Q: What does PET-MAD-S 1.6 (machine-learned potential) give for V₄C (space group Pm3̄m, cubic)?
A: The B_0 is 198 GPa.

Task: estimate the WC result for BST50 (space group Cm, monoclinic) (+1.5% shear, axes [100] and [010]).
Answer: strain-induced change in total energy 0.361 meV atom⁻¹ and τ 0.689 GPa